Simulation summary

formula	space group	case	functional	remark	result
CaPd2As2(100) surface	I4/mmm, No. 139	6.4 Å film	PET-OMat-S (machine-learned potential)	-	specific surface energy 0.7 J/m²
W2SSe3	P2/m, No. 10	-	GLLB-SC	doubtful	effective mass of electrons 0.47 m_0